When gaseous VO(OiPr)2⁺ (singlet, cation of: diisopropoxooxovanadium) is calculated with ωB97X-D3(BJ), the shortest central atom–ligand distance d(V–O) is 1.539 angstrom, the longest center-to-ligand V–O distance is 1.689 angstrom, the minimum bond angle θ(O–V–O) is 113 deg and the max. bond angle O-V-O is 114 deg.

We ran ωB97X-D3(BJ) on gaseous VO2(OH) (name: hydroxodioxovanadium) and found that its shortest central atom–ligand distance d(V–O) is 1.574 angstrom, its longest center-to-ligand V–O distance is 1.791 angstrom, its minimum bond angle θ(O–V–O) is 113 deg and its max. bond angle O-V-O is 121 deg.

We ran ωB97X-D3(BJ) on gaseous VO2F⁺ (doublet, cation of: fluorodioxovanadium) and found that its shortest central atom–ligand distance d(V–O) is 1.534 angstrom, its longest center-to-ligand V–O distance is 1.680 angstrom, its interatomic distance d(V-F) is 1.684 angstrom, its smallest F–V–O bond angle is 112 deg, its max. bond angle F-V-O is 114 deg and its ∠O–V–O is 99 deg.

We ran PBE0-D3(BJ) on gaseous VO(OiPr)3 and found that its smallest V-O interatomic distance, central atom to ligand is 1.569 angstrom, its largest V-O separation between central V and a ligand O is 1.753 angstrom, its IAO atomic charge at the V centre is 1.49 e and its Bader charge of the central V atom is 2.28 e.